Within ωB97M-V//ωB97X-D3(BJ), gaseous MnOF (name: fluorooxomanganese) (remark: spin-contaminated) is found to have an energy change on structural relaxation of the cation after vertical ionization of -0.27 eV and an energy of the relaxed anion relative to the anion at the neutral geometry of -0.13 eV.
Within HSE, wurtzite-type AlN with scandium substituted on 12.5% of the cation sites (zero pressure, one Al42Sc6N48 SQS, single-domain state) is found to have a piezoelectric strain constant d33 of 8.8 pm/V, a piezoelectric strain constant d31 of -3.4 pm/V, a piezoelectric strain constant d15 of -2.6 pm/V and a d33,f with in-plane substrate clamping, along c of 6.09 pm/V.